Calculated properties

Zr(NMe2)4 adsorbed on α-quartz SiO2(0001) with 9.7 geminal silanols per nm², coverage 0.70 per nm², reacted: ZrC8H25N4 (with H from the surface, on O) by rev-vdW-DF2//r2SCAN+rVV10 (remark: the same calculation in r2SCAN+rVV10 missed its lab check; other products may be lower) -> E$_{ads}$ for reactive adsorption from the gas phase (negative if exothermic) -1.86 eV
bare (110) face of molybdenum, bis(ethylbenzene)molybdenum adsorbed on a full inhibitor layer of 3-hexyne (bound by hexyne → C6H9* + ½ H2; 3.3 per nm²), less one molecule per cell,, 1.54 nm² supercell, gas pressure 10 Pa by transition-state theory on r2SCAN+rVV10 (remark: not checked against measurements; a structure isn't fully relaxed; with estimated vibrations) -> log10(θ) at adsorption-desorption equilibrium for the intact molecule, 250 °C, reactions ignored -7.3
4H-carborundum, Co$_{\mathrm{C}}$ center, Wyckoff 2a site, 4-fold coordinated by Si, mean neighbour distance 1.89 Å by G₀W₀@r2SCAN + r2SCAN relaxation energies (remark: less sure for a partly filled d or f shell; the host's gap may be too narrow; not converged with the cell's size; not checked against measurements) -> (2+/+) thermodynamic transition level above the valence band edge 0.57 eV
amorphous In-Ga-Zn oxide (In:Ga:Zn = 3:2:1), O atom (neighbours Ga at 1.89 Å (which has 3 O), Zn at 1.93 Å (4 O), In at 2.11 Å (5 O); 3.18 Å from the defect) at an O vacancy (charge 0; the missing O was bonded to 2 In, 1 Ga and 1 Zn; nearest metals Zn at 1.7 Å, Ga at 1.7 Å, In at 2.6 Å, In at 3.0 Å and In at 3.7 Å) by r²SCAN (remark: such values missed their lab check; a learned potential made the glass) -> C_Q (e²qQ/h) of ¹⁷O 5.57 MHz, quadrupolar asymmetry 0.70
wet-chemical oxidation of the Ge-H bond in a GeH(SiH$_{3}$)F-H cluster representing SiGe by aqueous HO$_{2}$⁻, 3 additional explicit water molecules, 1 M etchant, stepwise oxidation by ωB97M-V/SMD//B3LYP-D4 (remark: this method missed its lab check; probably too high, as this functional overestimates saddles with a long O-O bond) -> G$_{rel}$ of TS2 (H–O formation + Ge–H scission + O–O scission + H transfer, 25 °C, zero at isolated reactants) 103.4 kJ/mol
cubic rocksalt (B1) AlN with magnesium and tantalum substituting 33.3% and 16.7% of the cations, respectively, unstressed, disorder represented by a single Al$_{24}$Mg$_{16}$Ta$_{8}$N$_{48}$ quasirandom cell by r2SCAN+rVV10 -> CN_eff(N) 5.7, average bond length of N 2.088 angstrom
zinc-blende Si$_{0.5}$Ge$_{0.5}$, Y$_{\mathrm{Si}}$ center, alloy with ordered site occupancies, energetically preferred defect structure taken separately for each charge by r²SCAN (remark: not checked against measurements) -> (+/0) thermodynamic transition level above the valence band edge 0.05 eV, ∂(ε(+1/0) − E$_{VBM}$)/∂P 21 meV/GPa, d[E$_{C}$ − ε(+1/0)]/dP -39 meV/GPa
CH$_{3}$CHCH(ads) → CH$_{2}$CHCH(ads) + H(ads) on CoAl(110) with mixed Al/Co termination by optB88-vdW//rev-vdW-DF2 (remark: the same calculation in rev-vdW-DF2 missed its lab check) -> energy barrier for the surface reaction from the adsorbed initial state 1.01 eV